Simulation summary

- triclinic TiMo3Se5Te3 [P1], neutral selenium self-interstitial, 24 atoms per supercell, pure elements as reference: rVV10 formation enthalpy 1.82 eV